formula; space group; case; method; remark; result
Ga3BAs4; P-4m2, No. 115; cell parameters taken from Ga3BP4; r2SCAN meta-GGA; without LO-TO splitting; ω_max(Γ) 645 cm-1
Sc2PbSnO6; R-3, No. 148; -; GW (G0W0@PBEsol); -; computed band gap Eg 4.70 eV
PtIn2; Fm-3m, No. 225; +3% shear, axes [110] and [001]; HSE06 hybrid DFT; -; computed band gap Eg 0.00 eV
sodium diselenide; P-1, No. 2; -; r2SCAN meta-GGA; -; min. optical phonon freq. at Γ (imag. as negative) 83.17 cm-1